Relaxed structures from a DFT study of NiCl adsorbed on Ni-terminated δ-Ni2Si(100) (axes b < a < c) precovered with 15.3 Si per nm²

They can include metastable forms and reference structures, such as a clean host or a free molecule. Learned potentials proposed many of the starting structures, and made any amorphous part.

A slab (ClNi49Si40), relaxed in rev-vdW-DF2 with the first 32 atoms held:
90
Lattice="10.2355 0 0 -0.551 10.2207 0 0 0 25" pbc="T T F"
Ni 0.311 1.679 6
Ni 7.85 4.234 6
Ni 5.154 6.789 6
Ni 2.457 9.344 6
Ni 4.737 0.949 6.646
Ni 2.041 3.504 6.646
Ni 9.58 6.059 6.646
Ni 6.883 8.614 6.646
Si 9.008 0.055 6.872
Si 6.311 2.61 6.872
Si 3.615 5.165 6.872
Si 0.918 7.72 6.872
Si 2.542 1.332 7.232
Si -0.155 3.887 7.232
Si 7.384 6.443 7.232
Si 4.687 8.998 7.232
Ni 8.507 2.226 7.459
Ni 5.81 4.782 7.459
Ni 3.114 7.337 7.459
Ni 0.417 9.892 7.459
Ni 6.777 0.401 8.104
Ni 4.081 2.956 8.104
Ni 1.384 5.511 8.104
Ni 8.923 8.067 8.104
Ni 0.762 2.154 8.508
Ni 8.3 4.709 8.508
Ni 5.604 7.264 8.508
Ni 2.907 9.819 8.508
Ni 9.268 0.329 9.154
Ni 6.571 2.884 9.154
Ni 3.874 5.439 9.154
Ni 1.178 7.994 9.154
Si 5.001 1.227 9.319
Si 2.302 3.783 9.281
Si 9.843 6.342 9.315
Si 7.151 8.887 9.296
Si 8.778 2.484 9.731
Si 6.048 5.068 9.73
Si 3.367 7.625 9.688
Si 0.688 10.16 9.694
Ni 2.799 1.597 9.908
Ni 0.113 4.168 9.898
Ni 7.644 6.723 9.913
Ni 4.947 9.272 9.912
Ni 7.261 0.853 10.615
Ni 4.51 3.45 10.615
Ni 1.898 6.051 10.682
Ni 9.429 8.604 10.681
Ni 7.823 4.213 10.977
Ni 0.258 1.54 11.126
Ni 5.003 6.737 11.129
Ni 2.33 9.205 11.197
Ni 1.999 3.485 11.528
Ni 4.679 0.885 11.617
Ni 9.523 5.991 11.557
Ni 6.894 8.574 11.577
Si 6.234 2.515 11.881
Si 8.938 0 12.075
Si 2.463 1.304 12.136
Si -0.195 3.821 12.131
Si 3.532 5.097 12.086
Si 0.835 7.613 12.063
Si 4.658 8.903 12.12
Si 7.298 6.386 12.157
Ni 5.846 4.679 12.436
Ni 8.426 2.3 12.466
Ni 3.093 7.26 12.894
Ni 0.333 9.939 12.858
Ni 6.772 0.326 13.139
Ni 3.921 2.938 13.095
Ni 1.249 5.382 13.104
Ni 8.91 7.838 13.117
Si 2.422 9.422 13.611
Si 0.068 1.619 13.838
Si 5.117 6.511 13.833
Si 4.679 0.93 14.145
Si 7.522 3.921 14.103
Si 6.801 8.387 14.07
Si 1.794 3.302 14.168
Si 9.219 5.687 14.201
Ni 4.516 8.768 14.419
Si 8.098 1.668 14.747
Si 5.239 4.317 14.741
Si 0.188 8.607 14.735
Si 1.955 6.991 14.926
Si 3.727 2.646 15.545
Si 6.534 0.052 15.611
Si 0.844 5.019 15.565
Si 8.46 7.614 15.608
Cl 3.323 7.644 16.512

A slab (ClNi49Si40), relaxed in rev-vdW-DF2 with the first 32 atoms held:
90
Lattice="10.2355 0 0 -0.551 10.2207 0 0 0 25" pbc="T T F"
Ni 0.311 1.679 6
Ni 7.85 4.234 6
Ni 5.154 6.789 6
Ni 2.457 9.344 6
Ni 4.737 0.949 6.646
Ni 2.041 3.504 6.646
Ni 9.58 6.059 6.646
Ni 6.883 8.614 6.646
Si 9.008 0.055 6.872
Si 6.311 2.61 6.872
Si 3.615 5.165 6.872
Si 0.918 7.72 6.872
Si 2.542 1.332 7.232
Si -0.155 3.887 7.232
Si 7.384 6.443 7.232
Si 4.687 8.998 7.232
Ni 8.507 2.226 7.459
Ni 5.81 4.782 7.459
Ni 3.114 7.337 7.459
Ni 0.417 9.892 7.459
Ni 6.777 0.401 8.104
Ni 4.081 2.956 8.104
Ni 1.384 5.511 8.104
Ni 8.923 8.067 8.104
Ni 0.762 2.154 8.508
Ni 8.3 4.709 8.508
Ni 5.604 7.264 8.508
Ni 2.907 9.819 8.508
Ni 9.268 0.329 9.154
Ni 6.571 2.884 9.154
Ni 3.874 5.439 9.154
Ni 1.178 7.994 9.154
Si 4.997 1.221 9.271
Si 2.302 3.789 9.3
Si 9.85 6.341 9.318
Si 7.153 8.888 9.308
Si 8.782 2.486 9.725
Si 6.046 5.073 9.722
Si 3.366 7.622 9.698
Si 0.688 10.155 9.702
Ni 2.798 1.603 9.903
Ni 0.114 4.167 9.909
Ni 7.647 6.72 9.902
Ni 4.944 9.261 9.911
Ni 7.267 0.845 10.603
Ni 4.496 3.486 10.628
Ni 1.895 6.064 10.703
Ni 9.44 8.579 10.68
Ni 7.805 4.204 10.993
Ni 0.242 1.529 11.136
Ni 4.978 6.686 11.162
Ni 2.301 9.181 11.214
Ni 4.678 0.875 11.536
Ni 1.979 3.478 11.55
Ni 9.519 5.984 11.556
Ni 6.855 8.521 11.569
Si 6.246 2.542 11.797
Si 8.394 10.173 12.048
Si 2.459 1.294 12.128
Si 10.013 3.805 12.144
Si 3.506 5.101 12.122
Si 7.295 6.335 12.13
Si 0.811 7.603 12.119
Si 4.635 8.886 12.138
Ni 8.407 2.263 12.483
Ni 5.84 4.669 12.544
Ni 3.116 7.3 12.941
Ni 0.356 9.93 12.86
Ni 6.808 0.236 13.072
Ni 3.908 2.955 13.119
Ni 1.213 5.381 13.111
Ni 8.817 7.833 13.118
Si 2.466 9.412 13.708
Si 4.816 0.995 13.831
Si 0.044 1.588 13.862
Si 5.044 6.505 13.914
Si 7.514 3.89 14.145
Si 6.675 8.323 14.138
Si 1.777 3.286 14.18
Si 9.242 5.668 14.241
Si 0.127 8.599 14.71
Si 8.046 1.615 14.758
Si 5.2 4.244 14.821
Si 1.986 7.094 14.94
Si 3.681 2.42 15.51
Si 5.884 10.201 15.485
Ni 4.078 0.029 15.62
Si 0.948 5.073 15.583
Si 8.44 7.571 15.598
Cl 3.091 8.22 16.664

A slab (ClNi49Si40), relaxed in rev-vdW-DF2 with the first 32 atoms held:
90
Lattice="10.2355 0 0 -0.551 10.2207 0 0 0 25" pbc="T T F"
Ni 0.311 1.679 6
Ni 7.85 4.234 6
Ni 5.154 6.789 6
Ni 2.457 9.344 6
Ni 4.737 0.949 6.646
Ni 2.041 3.504 6.646
Ni 9.58 6.059 6.646
Ni 6.883 8.614 6.646
Si 9.008 0.055 6.872
Si 6.311 2.61 6.872
Si 3.615 5.165 6.872
Si 0.918 7.72 6.872
Si 2.542 1.332 7.232
Si -0.155 3.887 7.232
Si 7.384 6.443 7.232
Si 4.687 8.998 7.232
Ni 8.507 2.226 7.459
Ni 5.81 4.782 7.459
Ni 3.114 7.337 7.459
Ni 0.417 9.892 7.459
Ni 6.777 0.401 8.104
Ni 4.081 2.956 8.104
Ni 1.384 5.511 8.104
Ni 8.923 8.067 8.104
Ni 0.762 2.154 8.508
Ni 8.3 4.709 8.508
Ni 5.604 7.264 8.508
Ni 2.907 9.819 8.508
Ni 9.268 0.329 9.154
Ni 6.571 2.884 9.154
Ni 3.874 5.439 9.154
Ni 1.178 7.994 9.154
Si 5.005 1.232 9.316
Si 2.298 3.783 9.292
Si 9.843 6.337 9.314
Si 7.148 8.886 9.293
Si 8.773 2.48 9.742
Si 6.049 5.061 9.743
Si 3.363 7.633 9.681
Si 0.699 10.156 9.681
Ni 2.8 1.605 9.903
Ni 0.105 4.166 9.915
Ni 7.648 6.717 9.916
Ni 4.946 9.27 9.904
Ni 7.222 0.873 10.614
Ni 4.528 3.425 10.614
Ni 1.865 6.065 10.655
Ni 9.449 8.576 10.654
Ni 7.8 4.181 11.036
Ni 0.309 1.531 11.099
Ni 5.007 6.778 11.099
Ni 2.346 9.227 11.193
Ni 4.708 0.918 11.581
Ni 1.995 3.489 11.557
Ni 9.51 5.986 11.596
Ni 6.87 8.568 11.558
Si 3.534 5.118 11.983
Si 8.414 10.192 11.983
Si 2.495 1.307 12.129
Si 6.258 2.553 12.052
Si 0.843 7.641 12.051
Si 4.664 8.95 12.129
Si 10.008 3.788 12.15
Si 7.289 6.365 12.15
Ni 8.471 2.166 12.425
Ni 5.752 4.743 12.424
Ni 3.182 7.315 12.856
Ni 0.392 9.959 12.855
Ni 6.704 0.299 13.107
Ni 3.981 2.878 13.107
Ni 1.333 5.395 13.082
Ni 8.81 8.009 13.082
Si 2.494 9.383 13.665
Si 0.058 1.637 13.849
Si 5.127 6.534 13.848
Si 9.47 5.943 13.912
Si 1.806 3.309 14.13
Si 6.7 8.371 14.128
Si 4.656 0.863 14.213
Si 8.064 1.606 14.705
Si 5.216 4.305 14.704
Si 1.907 7.01 14.732
Si 0.157 8.671 14.732
Si 7.469 3.831 15.207
Si 3.683 2.687 15.545
Si 5.978 10.21 15.545
Si 0.944 5.043 15.603
Si 8.48 7.604 15.601
Ni 8.926 5.37 15.909
Cl 7.747 4.126 17.433

A slab (ClNi49Si40), relaxed in rev-vdW-DF2 with the first 32 atoms held:
90
Lattice="10.2355 0 0 -0.551 10.2207 0 0 0 25" pbc="T T F"
Ni 0.311 1.679 6
Ni 7.85 4.234 6
Ni 5.154 6.789 6
Ni 2.457 9.344 6
Ni 4.737 0.949 6.646
Ni 2.041 3.504 6.646
Ni 9.58 6.059 6.646
Ni 6.883 8.614 6.646
Si 9.008 0.055 6.872
Si 6.311 2.61 6.872
Si 3.615 5.165 6.872
Si 0.918 7.72 6.872
Si 2.542 1.332 7.232
Si -0.155 3.887 7.232
Si 7.384 6.443 7.232
Si 4.687 8.998 7.232
Ni 8.507 2.226 7.459
Ni 5.81 4.782 7.459
Ni 3.114 7.337 7.459
Ni 0.417 9.892 7.459
Ni 6.777 0.401 8.104
Ni 4.081 2.956 8.104
Ni 1.384 5.511 8.104
Ni 8.923 8.067 8.104
Ni 0.762 2.154 8.508
Ni 8.3 4.709 8.508
Ni 5.604 7.264 8.508
Ni 2.907 9.819 8.508
Ni 9.268 0.329 9.154
Ni 6.571 2.884 9.154
Ni 3.874 5.439 9.154
Ni 1.178 7.994 9.154
Si 4.998 1.224 9.288
Si 2.304 3.786 9.307
Si 9.842 6.337 9.291
Si 7.145 8.891 9.298
Si 8.774 2.497 9.708
Si 6.058 5.064 9.726
Si 3.376 7.617 9.695
Si 0.69 10.157 9.72
Ni 2.801 1.61 9.903
Ni 0.114 4.169 9.901
Ni 7.64 6.723 9.902
Ni 4.946 9.27 9.911
Ni 7.246 0.89 10.616
Ni 4.539 3.455 10.624
Ni 9.415 8.563 10.645
Ni 1.881 6.05 10.683
Ni 7.809 4.171 11.036
Ni 0.263 1.609 11.07
Ni 5.041 6.731 11.13
Ni 2.374 9.201 11.157
Ni 9.528 6.02 11.533
Ni 4.705 0.926 11.558
Ni 1.985 3.495 11.58
Ni 6.867 8.572 11.571
Si 6.258 2.534 11.961
Si 3.554 5.094 12.024
Si 8.396 10.215 11.969
Si 2.491 1.306 12.128
Si 10 3.829 12.124
Si 7.333 6.389 12.14
Si 0.83 7.633 12.077
Si 4.647 8.949 12.143
Ni 8.483 2.211 12.539
Ni 5.848 4.726 12.511
Ni 0.378 9.922 12.611
Ni 3.136 7.303 12.786
Ni 6.723 0.292 13.097
Ni 3.959 2.921 13.107
Ni 1.169 5.414 13.126
Ni 8.871 7.904 13.125
Si 2.402 9.353 13.736
Si 5.027 6.566 13.902
Si 4.626 0.848 14.104
Si 0.096 1.397 14.073
Si 1.779 3.227 14.129
Si 7.573 3.956 14.11
Si 6.671 8.379 14.118
Si 9.268 5.756 14.216
Si 8.027 1.662 14.765
Si 5.256 4.329 14.767
Si 2.151 6.826 14.768
Si -0.066 9.185 14.792
Si 6.443 0.034 15.531
Si 3.731 2.638 15.521
Si 8.483 7.667 15.543
Si 0.927 4.974 15.586
Ni 1.881 8.734 15.802
Cl 3.043 8.917 17.537

A slab (ClNi49Si40), relaxed in rev-vdW-DF2 with the first 32 atoms held:
90
Lattice="10.2355 0 0 -0.551 10.2207 0 0 0 25" pbc="T T F"
Ni 0.311 1.679 6
Ni 7.85 4.234 6
Ni 5.154 6.789 6
Ni 2.457 9.344 6
Ni 4.737 0.949 6.646
Ni 2.041 3.504 6.646
Ni 9.58 6.059 6.646
Ni 6.883 8.614 6.646
Si 9.008 0.055 6.872
Si 6.311 2.61 6.872
Si 3.615 5.165 6.872
Si 0.918 7.72 6.872
Si 2.542 1.332 7.232
Si -0.155 3.887 7.232
Si 7.384 6.443 7.232
Si 4.687 8.998 7.232
Ni 8.507 2.226 7.459
Ni 5.81 4.782 7.459
Ni 3.114 7.337 7.459
Ni 0.417 9.892 7.459
Ni 6.777 0.401 8.104
Ni 4.081 2.956 8.104
Ni 1.384 5.511 8.104
Ni 8.923 8.067 8.104
Ni 0.762 2.154 8.508
Ni 8.3 4.709 8.508
Ni 5.604 7.264 8.508
Ni 2.907 9.819 8.508
Ni 9.268 0.329 9.154
Ni 6.571 2.884 9.154
Ni 3.874 5.439 9.154
Ni 1.178 7.994 9.154
Si 5.003 1.232 9.327
Si 2.302 3.786 9.293
Si 9.846 6.341 9.307
Si 7.146 8.893 9.284
Si 8.78 2.483 9.712
Si 6.054 5.064 9.735
Si 3.37 7.62 9.688
Si 0.69 10.161 9.704
Ni 2.799 1.606 9.913
Ni 0.109 4.168 9.901
Ni 7.646 6.723 9.896
Ni 4.938 9.275 9.912
Ni 7.272 0.87 10.637
Ni 4.516 3.462 10.618
Ni 1.892 6.052 10.68
Ni 9.419 8.601 10.668
Ni 7.816 4.158 11.008
Ni 0.231 1.538 11.133
Ni 4.988 6.711 11.14
Ni 2.346 9.184 11.181
Ni 6.84 8.554 11.527
Ni 4.667 0.875 11.61
Ni 1.981 3.515 11.555
Ni 9.489 6.01 11.55
Si 6.23 2.503 11.921
Si 2.452 1.316 12.134
Si 9.99 3.838 12.123
Si 3.534 5.093 12.099
Si 7.287 6.375 12.129
Si 0.808 7.624 12.054
Si 4.642 8.899 12.137
Si 8.368 10.171 12.096
Ni 5.857 4.68 12.479
Ni 8.43 2.246 12.567
Ni 0.388 9.902 12.796
Ni 3.136 7.28 12.901
Ni 6.729 0.234 13.112
Ni 3.982 2.904 13.09
Ni 1.163 5.462 13.119
Ni 8.785 7.922 13.075
Si 2.464 9.366 13.649
Si 0.217 1.71 13.705
Si 5.081 6.508 13.862
Si 4.624 0.85 14.15
Si 1.889 3.401 14.115
Si 6.66 8.332 14.149
Si 7.584 3.817 14.188
Si 9.204 5.664 14.186
Si 5.295 4.296 14.747
Si 1.733 7.121 14.727
Si 8.106 1.488 14.815
Si 0.012 8.847 14.861
Si 3.74 2.665 15.531
Si 8.432 7.509 15.539
Si 5.85 10.191 15.531
Ni 10.082 0.709 15.601
Si 0.92 5.074 15.591
Cl 0.867 10.073 16.844
